Compound; Symmetry; Functional; Remark; Mixing energy relative to Ba3SrNb2O9 and Ca3SrNb2O9 in the P-3m1 structure [meV/atom]
trigonal Ba2CaSrNb2O9; P-3m1, No. 164; DFT (PBEsol); doubtful: the cell and its end members may not have kept one structure; 21.85